Within r²SCAN+rVV10, a bilayer of α-In2Se3-type In2S3 (fourfold side down) on α-In2Se3-type In2S3 (fourfold side up) with its upper layer shifted 1/6 of the cell's long diagonal from AcBbA AbBcA stacking (at +2% biaxial strain, sites lettered from the bottom, anions in capitals, AcBbA BcCaB is at 1/3) (remark: not checked against measurements; a layer's own planes slip at some shifts, so it may keep its form only by symmetry) is found to have an energy relative to AcBbA BcCaB stacking of 57.34 meV per unit cell, an interlayer spacing between the facing atomic planes of 3.241 Å and an electrostatic potential step (vacuum above minus below) of -38.9 mV.